| Compound | Space group | Method | Remark | Energy of formation [eV per atom] |
|---|---|---|---|---|
| trigonal B5InN2Sb4 | P3m1, trigonal | MS2 | doubtful: it includes the strain energy of another functional's geometry | 0.48 |
| trigonal As4SSe | P-3m1, trigonal | MACE-MPA-0 (machine-learned potential) | doubtful: it includes the strain energy of another functional's geometry | -0.02 |
| orthorhombic Co3NiRuSi10 | Imm2, orthorhombic | GGA-PBEsol | - | -0.52 |
| HfZrO4 | C2/m | GGA-PBEsol | - | -3.58 |
| rhombohedral BiLi2NbO6 | R3, rhombohedral | GGA-PBE | doubtful: it includes the strain energy of another functional's geometry | -1.84 |
| hexagonal FeGaMn4O7 | P63/mmc, hexagonal | PBE+U | - | -1.89 |
| tetragonal CdHgTe2 | P-4m2, tetragonal | PET-OMat-S+D3(BJ) (machine-learned potential) | - | -0.21 |
| tetragonal Fe4Ga8Sm | I4/mmm, tetragonal | GGA-PBE | - | -0.28 |
| orthorhombic NbRu4Ta3 | Pmmm, orthorhombic | BLYP | doubtful: it includes the strain energy of another functional's geometry | -0.26 |
| W2CSi | R-3m | SCAN | doubtful: it includes the strain energy of another functional's geometry | 0.22 |
| tetragonal Cu2Ga | I4/mmm, tetragonal | r²SCAN | - | -0.07 |
| trigonal HgS6Zn5 | P3m1, trigonal | GGA-PBEsol | - | -0.71 |